At the HSE06 on r2SCAN geometries level, an O atom (bonded to 4 In and 1 Zn; 3.65 Å from the defect) at an O vacancy (charge +2; the missing O was bonded to 2 Ga and 1 Zn; nearest metals Zn at 2.1 Å, Ga at 2.3 Å, Ga at 2.8 Å, Zn at 3.1 Å and In at 3.1 Å) in amorphous In-Ga-Zn-O (In:Ga:Zn = 2:1:2) (remark: such values missed their lab check; a learned potential made the glass) shows a quadrupole coupling C_Q of ¹⁷O of -2.16 MHz.
At the HSEsol level, a substitutional Zn impurity at the Cu site (Zn(Cu)) in cuprite Cu2O (lowest-energy structure taken separately for each charge) (remark: not checked against measurements) shows a lowest principal value of the elastic dipole (positive if it expands the crystal) (charge +1, Fermi level at the valence band top) of 1.7 eV, a middle principal value of the elastic dipole (positive if it expands the crystal) (charge +1, Fermi level at the valence band top) of 1.7 eV and a highest principal value of the elastic dipole (positive if it expands the crystal) (charge +1, Fermi level at the valence band top) of 3.2 eV.
At the ωB97M-V//ωB97X-D3(BJ) level, anion dissociation (IrH2⁻ → IrH⁻ + H, gas phase) (remark: not checked against measurements; a ground state's spin is unsure) shows a dissociation energy at 0 K of 2.62 eV.
According to HSE06 hybrid DFT, a missing As atom near the interface of Al2O3 on In0.5Ga0.5As(001) terminated by cations (cation-terminated In0.5Ga0.5As(001)/Al2O3, lower face, interface 2, 4.8 Å inside the In0.5Ga0.5As, 2 Ga + 2 In site coordination) (remark: one site in one model; the defect moves or rebonds away from this site) has a net spin moment (charge state -3) of 0.00 μB and a shortest distance across the vacancy, Ga-In (charge state -3) of 2.63 Å.